Simulation summary

Task: estimate the r2SCAN+rVV10 result for the (10$\bar{1}$0) rhombohedral ScSb$_{3}$S$_{6}$ surface (space group R$\bar{3}$).
Answer: surface energy per unit area 0.3 J/m²

Task: estimate the r²SCAN result for the (411) surface of Cu8Ge (space group I4/mmm).
Answer: surface energy per unit area 1.5 J/m²

Task: estimate the r2SCAN+rVV10 result for the (2 1 0) tetragonal In$_{4}$S surface (space group I4/m).
Answer: surface energy per unit area 0.4 J/m²

Q: What does r²SCAN give for the (11$\bar{2}$3) rhombohedral Ba$_{2}$Zr$_{7}$O$_{16}$ surface (space group R$\bar{3}$)?
A: The surface energy per unit area is 0.8 J/m².

Q: What does r²SCAN give for the (1 2 0) monoclinic Li$_{2}$TiTeO$_{6}$ surface (space group P2/c)?
A: The surface energy per unit area is 0.8 J/m².

Q: What does r2SCAN+rVV10 give for the (1 0 3) tetragonal Ga$_{2}$TeS$_{2}$ surface (space group I4$_{1}$md)?
A: The surface energy per unit area is 0.7 J/m².

Q: What does r²SCAN give for the (1 0 0) mercury thioindate thiospinel surface?
A: The surface energy per unit area is 0.4 J/m².

Q: What does r²SCAN give for the (2 0 1) orthorhombic Rb$_{2}$Te$_{3}$ surface (space group Pnma)?
A: The surface energy per unit area is 0.1 J/m².

Q: What does r²SCAN give for the (021) surface of MgTi4N2 (space group Cmcm)?
A: The surface energy per unit area is 1.7 J/m².

Q: What does r²SCAN give for the (1 1 1) surface of cubic manganese monotelluride (MnTe) (space group F$\bar{4}$3m) (remark: may be polar)?
A: The surface energy per unit area is 0.5 J/m².

Task: estimate the r²SCAN result for the (110) surface of Ba2ZnTeO6 (space group Fm-3m).
Answer: surface energy per unit area 1.1 J/m²

Task: estimate the r²SCAN result for the (1 3 1) orthorhombic Mn$_{5}$Ga surface (space group Cmmm).
Answer: surface energy per unit area 1.4 J/m²